Computed values

formula & symmetry & system & method & remark & result \\
\hline
InSnBi & F4̄3m & (110) face, 7.8 Å thick film & PET-OMat-S (machine-learned potential) & - & surface energy 0.21 J/m² \\
L12 Ni3Ge & Pm-3m & Co substituting for Ge, 1 in 8 & BEEF-vdW & doubtful: it includes the strain energy of another functional's geometry & substitution energy 1.67 eV \\
In3Ga2As3Sb2 & Imm2 & (010) surface, 6.5 Å film & DFT (r2SCAN) & doubtful & work function 4.55 eV \\
MgMnTe2 & P-4m2 & - & SCAN+rVV10 & not the ground state & largest spin moment on one atom 4.424 μB \\